Calculated properties

1. amorphous Ga2O3, O atom (bonded to 3 Ga; 2.54 Å from the defect) at interstitial H (charge +1; as a hydroxyl; nearest metals Ga at 2.4 Å, Ga at 2.5 Å, Ga at 2.6 Å, Ga at 2.6 Å and Ga at 2.7 Å): HSE06 on r2SCAN geometries (remark: such values missed their lab check; a learned potential made the glass) quadrupole coupling C_Q of ¹⁷O 4.66 MHz
2. amorphous multicomponent oxide with In, Ga and Zn cations in a mole ratio of 2:1:2, O atom (bonded to 3 In; to 3 In and 1 Ga without the defect; 2.88 Å from the defect) at an O vacancy holding one H (charge +1; as H on metal; the missing O was bonded to 2 In and 2 Zn; nearest metals In at 2.1 Å, In at 2.3 Å, Zn at 2.5 Å, Zn at 3.1 Å and In at 3.7 Å): HSE06 on r2SCAN geometries (remark: such values missed their lab check; a learned potential made the glass; the sign means little, as η is near 1) quadrupole coupling C_Q of ¹⁷O 3.69 MHz
3. amorphous In-Ga-Zn oxide (In:Ga:Zn = 1:4:1), O atom (bonded to 1 In and 2 Ga at 1.84 to 2.25 Å), defect-free, quenched sample 2: r2SCAN (remark: such values missed their lab check; a learned potential made the glass) quadrupole coupling C_Q of ¹⁷O -5.32 MHz, field-gradient asymmetry η 0.72
4. non-crystalline In<sub>2</sub>O<sub>3</sub>, O atom (bonded to 4 In; 3.16 Å from the defect) at an O vacancy holding one H (charge +1; as H on metal; the missing O was bonded to 4 In; nearest metals In at 2.2 Å, In at 2.2 Å, In at 2.4 Å, In at 2.6 Å and In at 3.6 Å): LAK on r2SCAN geometries (remark: such values missed their lab check; a learned potential made the glass; includes a lasting rearrangement of the glass) quadrupole coupling C_Q of ¹⁷O -2.05 MHz